Relaxed structures from a DFT study of these cases:
- a Si dangling bond (backed by two N and one O) with added SH near the interface of Si4O5N2 on Si(001)
- a Si dangling bond (backed by two N and one O) near the interface of Si4O5N2 on Si(001)

They can include metastable forms and reference structures, such as a clean host or a free molecule. Learned potentials proposed many of the starting structures, and made any amorphous part.

A periodic cell (H6N22O54SSi154), relaxed in r2SCAN:
237
Lattice="11.5491 0 0 0 11.5491 0 -0.5436 -0.5228 28.8671" pbc="T T T"
O 10.89 7.298 0.17
O 3.285 11.345 0.332
O 0.375 11.371 0.301
Si 10.279 11.436 0.504
Si 9.29 3.856 0.587
O 5.157 6.045 0.607
Si 4.927 11.269 0.637
Si 2.189 3.59 0.684
Si 4.564 7.55 0.66
Si 5.202 3.313 0.858
Si 9.447 7.466 1.009
Si 2.263 7.599 1.024
Si 1.825 11.37 1.123
Si 9.548 1.802 1.824
O 5.549 8.096 1.838
Si 1.778 5.547 2.045
Si 9.539 9.596 1.966
Si 5.477 1.471 2.145
Si 5.474 5.265 2.059
Si 1.824 1.842 2.241
Si 9.363 5.535 2.237
Si 5.521 9.683 2.296
Si 1.805 9.439 2.38
Si 7.574 1.731 3.275
Si 11.342 1.871 3.421
Si 7.385 5.623 3.438
Si 11.387 5.575 3.439
Si 7.606 9.667 3.396
Si 3.642 5.576 3.517
Si 11.327 9.467 3.517
Si 3.687 1.735 3.637
Si 3.675 9.579 3.743
Si 7.49 3.66 4.744
Si 7.493 7.628 4.716
Si 7.578 -0.055 4.828
Si 11.346 7.514 4.82
Si 11.356 11.458 4.789
Si 3.694 3.697 4.921
Si 11.369 3.715 4.866
Si 3.692 7.528 4.881
Si 3.636 -0.091 5.058
Si 9.402 7.545 6.146
Si 9.473 -0.099 6.201
Si 1.74 3.692 6.239
Si 5.638 3.679 6.222
Si 9.408 3.708 6.171
Si 1.729 7.544 6.191
Si 5.635 7.567 6.191
Si 5.654 11.433 6.228
Si 1.662 -0.106 6.257
Si 9.415 5.638 7.544
Si 1.707 9.483 7.538
Si 9.443 9.487 7.519
Si 1.722 1.789 7.615
Si 5.626 1.772 7.599
Si 9.453 1.8 7.578
Si 1.743 5.637 7.579
Si 5.646 5.635 7.554
Si 5.617 9.489 7.559
Si 3.68 1.757 8.922
Si 3.697 5.639 8.914
Si 11.353 5.638 8.925
Si 3.648 9.501 8.872
Si 7.538 9.494 8.918
Si 11.359 9.49 8.908
Si 7.536 1.763 8.95
Si 11.366 1.785 8.962
Si 7.531 5.636 8.951
Si -0.168 -0.157 10.314
Si 3.664 -0.165 10.284
Si 7.529 -0.157 10.328
Si -0.171 3.703 10.292
Si 3.69 3.683 10.257
Si 7.524 3.688 10.278
Si -0.169 7.59 10.273
Si 3.662 7.601 10.252
Si 7.535 7.583 10.286
Si 9.443 3.649 11.615
Si 1.777 3.663 11.628
Si 5.6 3.69 11.63
Si 9.471 7.603 11.63
Si 5.583 7.661 11.609
Si 1.771 -0.171 11.687
Si 5.568 -0.161 11.666
Si 9.466 -0.156 11.686
Si 1.753 7.559 11.655
Si 9.498 5.612 12.848
Si 5.538 5.699 12.85
Si 1.754 1.761 13.048
Si 5.57 1.761 13.014
Si 9.455 1.766 13.049
Si 1.77 5.584 12.96
Si 1.811 9.46 13.078
Si 5.621 9.52 13.113
Si 9.458 9.488 13.075
Si 7.524 5.784 14.03
Si -0.189 5.424 14.253
Si 3.699 5.668 14.322
Si -0.17 1.71 14.431
Si 7.493 1.726 14.37
Si 3.677 1.819 14.428
Si -0.142 9.407 14.399
Si 3.718 9.452 14.528
Si 7.566 9.619 14.513
Si 7.35 3.864 15.264
Si -0.095 7.346 15.528
Si 7.55 7.544 15.593
Si -0.188 -0.238 15.791
Si 3.728 -0.096 15.796
Si -0.22 3.6 15.847
Si 3.634 3.799 15.764
Si 3.741 7.467 15.885
Si 7.63 -0.016 16.043
Si 9.101 3.847 16.709
Si 5.658 4.436 16.797
Si 9.515 7.058 16.764
Si 5.794 6.79 16.939
Si 1.74 0.155 17.006
Si 1.699 6.857 16.957
H 1.725 1.653 17.053
Si 1.748 4.334 17.127
Si 5.579 -0.037 17.271
N 9.311 5.404 17.404
Si 9.688 -0.048 17.467
O 8.325 2.725 17.699
O 5.367 10.085 18.122
O 1.361 7.83 18.245
O 6.092 3.939 18.344
N 5.672 1.342 18.407
N 9.827 7.599 18.398
O 9.526 10.202 18.429
O 10.228 1.112 18.533
O 6.287 6.958 18.501
Si 6.949 2.573 18.567
O 2.065 3.649 18.609
Si 9.729 5.977 18.939
Si 1.845 -0.087 19.334
Si 9.436 8.904 19.392
N 3.585 -0.111 19.498
O 11.151 5.401 19.471
O 3.42 8.656 19.533
Si 4.448 9.916 19.479
Si 1.814 8.356 19.701
Si 4.567 1.297 19.776
Si 7.16 7.044 19.865
Si 10.861 1.296 20.035
N 1.037 1.436 19.95
O 7.535 2.266 20.034
N 7.853 8.629 19.974
Si 1.922 2.969 20.092
N 8.504 5.908 20.109
N 1.194 9.975 20.077
N 3.432 2.347 20.689
O 1.375 7.068 20.688
O 10.394 8.986 20.747
O 5.494 9.661 20.679
O 7.635 -0.339 20.757
Si 0.454 5.67 20.835
O 10.576 -0.038 20.887
O 10.206 2.495 20.923
H 6.171 6.833 20.922
O 1.328 4.253 21.003
Si 7.071 9.715 21.009
Si 7.155 1.157 21.169
Si -0.118 10.176 21.192
N 5.485 1.211 21.281
Si 9.009 5.645 21.724
N 10.746 5.86 22.039
Si 4.003 1.417 22.115
O 8.603 4.152 22.189
Si 9.275 2.69 22.263
S 3.361 10.887 22.264
O 8.061 1.619 22.422
O 8.079 6.686 22.555
O 7.315 9.26 22.56
O 0.413 10.348 22.717
Si 7.208 7.82 23.303
H 4.141 10.674 23.34
O 5.609 7.465 23.364
O 3.864 1.963 23.639
O 10.129 2.551 23.615
Si 10.94 6.168 23.731
H 1.248 4.748 23.762
O 10.754 7.751 24.085
Si 0.904 10.916 24.197
H 7.044 4.402 24.341
N 0.846 5.482 24.331
O 3.192 8.123 24.351
O 9.621 5.538 24.461
O -0.14 0.532 24.567
O 2.29 0.075 24.689
Si 4.677 7.539 24.689
N 7.804 7.768 24.912
Si 3.493 1.089 25.011
Si 10.402 1.708 24.963
N 0.821 9.498 25.146
N 7.085 4.976 25.171
Si 8.362 6.105 25.317
O 4.58 6.053 25.369
Si 10.851 8.768 25.355
O 4.833 0.287 25.462
O 9.734 9.935 25.451
O 9.118 0.977 25.634
Si 2.154 8.54 25.557
N 5.347 8.645 25.824
O 10.987 2.772 26.02
Si 1.326 5.59 25.988
Si 7.031 8.858 26.029
N 7.224 10.584 26.021
O 3.03 2.072 26.189
Si 5.717 5.186 26.174
O 1.768 7.121 26.234
Si 8.85 11.05 26.253
O 2.481 4.563 26.463
Si 5.888 -0.057 26.671
O 10.836 7.934 26.735
O 2.931 9.412 26.662
N 5.094 3.73 26.832
N 8.841 6.173 26.946
N -0.025 5.274 27.013
Si 3.403 3.382 27.08
Si 4.423 9.122 27.181
O 6.444 1.327 27.306
Si -0.401 3.632 27.37
O 6.269 6.089 27.414
Si 10.429 6.524 27.433
O 7.446 8.417 27.544
O 9.187 11.038 27.845
Si 6.069 2.786 27.946
Si 7.609 6.833 27.948
N 5.077 10.552 27.899
O 0.739 2.871 28.213
O 4.343 7.904 28.223
O 9.898 3.614 28.362
O 7.438 3.461 28.475
H 1.193 7.312 28.538
N 3.192 3.045 28.782

A periodic cell (H6N22O54SSi154), relaxed in HSE06:
237
Lattice="11.5491 0 0 0 11.5491 0 -0.5436 -0.5228 28.8671" pbc="T T T"
O 10.879 7.283 0.166
O 3.269 11.333 0.346
O 0.357 11.368 0.323
Si 10.264 11.431 0.524
Si 9.28 3.843 0.593
O 5.146 6.048 0.622
Si 4.909 11.262 0.635
Si 2.183 3.59 0.688
Si 4.553 7.551 0.675
Si 5.18 3.317 0.856
Si 9.439 7.46 0.999
Si 2.255 7.59 1.051
Si 1.81 11.365 1.135
Si 9.545 1.797 1.841
O 5.543 8.098 1.845
Si 9.534 9.586 1.975
Si 5.464 1.471 2.139
Si 5.459 5.264 2.066
Si 1.777 5.537 2.064
Si 1.822 1.841 2.246
Si 9.354 5.531 2.237
Si 5.512 9.682 2.3
Si 1.795 9.436 2.394
Si 7.564 1.726 3.275
Si 11.341 1.868 3.429
Si 7.378 5.616 3.442
Si 11.378 5.569 3.444
Si 7.599 9.662 3.399
Si 3.637 5.574 3.531
Si 11.318 9.461 3.529
Si 3.684 1.731 3.641
Si 3.67 9.576 3.75
Si 7.486 3.652 4.745
Si 7.489 7.622 4.717
Si 7.574 -0.06 4.828
Si 11.343 7.505 4.825
Si 11.354 11.454 4.792
Si 3.694 3.691 4.926
Si 11.365 3.711 4.872
Si 3.689 7.526 4.887
Si 3.635 11.455 5.063
Si 9.397 7.539 6.146
Si 9.47 -0.102 6.2
Si 1.74 3.687 6.241
Si 5.639 3.672 6.226
Si 9.404 3.701 6.172
Si 1.727 7.539 6.193
Si 5.635 7.563 6.193
Si 5.654 11.427 6.229
Si 1.66 -0.111 6.258
Si 9.415 5.632 7.543
Si 1.708 9.478 7.537
Si 9.443 9.482 7.517
Si 1.723 1.783 7.614
Si 5.628 1.766 7.6
Si 9.453 1.794 7.577
Si 1.745 5.631 7.579
Si 5.648 5.63 7.554
Si 5.62 9.485 7.56
Si 3.682 1.75 8.919
Si 7.539 1.756 8.95
Si 3.7 5.635 8.913
Si 11.354 5.634 8.92
Si 3.65 9.496 8.87
Si 7.542 9.489 8.917
Si 11.36 9.486 8.904
Si 11.367 1.779 8.958
Si 7.534 5.631 8.951
Si 3.667 7.596 10.249
Si -0.164 -0.163 10.309
Si 3.669 -0.171 10.281
Si 7.534 -0.163 10.326
Si -0.167 3.699 10.284
Si 3.695 3.677 10.251
Si 7.53 3.682 10.274
Si -0.164 7.586 10.267
Si 7.54 7.579 10.284
Si 9.451 3.643 11.606
Si 1.782 3.659 11.617
Si 5.607 3.682 11.622
Si 1.757 7.555 11.648
Si 9.479 7.6 11.626
Si 5.588 7.657 11.604
Si 1.775 -0.176 11.681
Si 5.574 -0.168 11.662
Si 9.473 -0.162 11.681
Si 9.508 5.606 12.836
Si 5.545 5.69 12.838
Si 1.777 5.579 12.949
Si 1.761 1.759 13.035
Si 5.578 1.755 13.007
Si 9.467 1.762 13.04
Si 1.819 9.455 13.072
Si 5.63 9.513 13.108
Si 9.468 9.484 13.071
Si 7.533 5.778 14.013
Si -0.179 5.417 14.241
Si 3.708 5.659 14.306
Si -0.157 1.707 14.423
Si 7.506 1.722 14.356
Si 3.681 1.817 14.413
Si -0.131 9.403 14.396
Si 3.726 9.446 14.52
Si 7.576 9.614 14.506
Si 7.364 3.86 15.249
Si -0.081 7.336 15.518
Si 7.566 7.531 15.576
Si 3.642 3.794 15.747
Si -0.166 -0.237 15.784
Si 3.728 -0.094 15.779
Si -0.211 3.597 15.835
Si 3.757 7.453 15.868
Si 7.649 -0.013 16.027
Si 9.109 3.84 16.702
Si 5.668 4.425 16.775
Si 9.53 7.04 16.752
Si 1.718 6.838 16.937
Si 5.813 6.776 16.921
Si 1.755 0.16 17.015
H 1.733 1.659 17.04
Si 1.759 4.321 17.115
Si 5.588 -0.022 17.236
N 9.33 5.392 17.402
Si 9.711 -0.047 17.459
O 8.325 2.712 17.68
O 5.375 10.073 18.044
O 1.389 7.804 18.231
O 6.093 3.919 18.317
N 5.679 1.325 18.401
N 9.84 7.591 18.38
O 9.552 10.194 18.406
O 10.249 1.105 18.532
Si 6.951 2.559 18.549
O 6.314 6.953 18.479
O 2.068 3.643 18.599
Si 9.745 5.976 18.934
Si 1.877 -0.098 19.351
Si 9.467 8.902 19.372
Si 4.465 9.898 19.388
N 3.617 -0.139 19.495
O 11.16 5.403 19.477
O 3.445 8.641 19.495
Si 1.838 8.338 19.682
Si 4.577 1.28 19.776
Si 7.185 7.046 19.844
N 1.063 1.427 19.949
N 7.88 8.632 19.948
Si 10.889 1.282 20.033
O 7.536 2.259 20.018
Si 1.945 2.965 20.084
N 8.521 5.917 20.104
N 1.23 9.953 20.067
O 5.515 9.663 20.602
N 3.455 2.339 20.676
O 1.4 7.059 20.675
O 10.427 8.982 20.724
O 7.646 -0.342 20.759
Si 0.47 5.669 20.833
O 10.611 -0.06 20.868
O 10.226 2.462 20.937
H 6.186 6.854 20.898
O 1.342 4.25 20.992
Si 7.096 9.708 20.98
Si 7.162 1.155 21.157
Si -0.078 10.163 21.179
N 5.494 1.195 21.271
Si 9.021 5.651 21.721
H 4.487 10.455 21.777
N 10.76 5.878 22.038
Si 4.032 1.431 22.135
O 8.634 4.149 22.165
Si 9.284 2.681 22.262
O 8.059 1.625 22.407
O 8.064 6.675 22.543
O 7.285 9.236 22.526
S 3.495 10.936 22.522
O 0.465 10.364 22.698
Si 7.184 7.806 23.288
O 5.588 7.456 23.356
O 3.847 2.053 23.628
O 10.1 2.538 23.636
Si 10.937 6.18 23.734
H 1.245 4.76 23.761
O 10.753 7.758 24.107
Si 0.858 10.928 24.201
H 7.039 4.394 24.346
N 0.833 5.482 24.335
O 9.605 5.553 24.44
O 3.172 8.088 24.354
O 2.211 0.188 24.594
O -0.236 0.484 24.575
Si 4.662 7.527 24.688
N 7.778 7.768 24.897
Si 3.483 1.115 24.965
Si 10.355 1.693 24.985
N 0.811 9.509 25.149
N 7.082 4.973 25.171
Si 8.35 6.113 25.304
O 4.583 6.041 25.365
Si 10.842 8.773 25.378
O 4.791 0.298 25.467
Si 2.141 8.53 25.55
O 9.709 9.921 25.493
O 9.074 0.972 25.668
N 5.326 8.629 25.828
O 10.965 2.744 26.038
Si 1.313 5.585 25.991
Si 7.006 8.853 26.022
N 7.193 10.579 26.029
O 3.022 2.079 26.167
Si 5.716 5.18 26.175
O 1.742 7.119 26.236
Si 8.818 11.041 26.281
O 2.47 4.565 26.465
Si 5.847 -0.06 26.663
O 2.917 9.404 26.65
N 5.087 3.728 26.835
O 10.842 7.931 26.75
N 8.838 6.184 26.929
N -0.042 5.261 27.007
Si 3.393 3.377 27.068
Si 4.403 9.112 27.181
O 6.405 1.316 27.311
Si -0.421 3.623 27.376
O 6.27 6.078 27.417
Si 10.422 6.519 27.43
O 7.431 8.411 27.532
Si 6.049 2.776 27.949
Si 7.606 6.832 27.935
N 5.051 10.542 27.896
O 9.157 11.03 27.872
O 0.714 2.877 28.234
O 4.314 7.908 28.237
O 9.875 3.611 28.36
O 7.421 3.425 28.497
H 1.187 7.286 28.562
N 3.177 3.044 28.773
